DFT results

| Formula | Space group | Case | Theory | Remark | Result |
|---|---|---|---|---|---|
| FeCo4Ga5 | P4/mmm | - | SevenNet-l3i5 (machine-learned potential) | without LO-TO splitting | highest Γ-point phonon frequency 254 cm⁻¹ |
| Fe6GaGe | P4/mmm | -1.5% (001) biaxial strain | PBEsol | - | calculated band-gap energy 0.00 eV |
| Ti3VN4 | Cmmm | - | rSCAN | doubtful: it includes the strain energy of another functional's geometry | enthalpy of formation -1.81 eV/atom |
| C9H8ClNO3 | P-1 | - | TASK | doubtful | conduction-band effective mass 6.72 m₀ |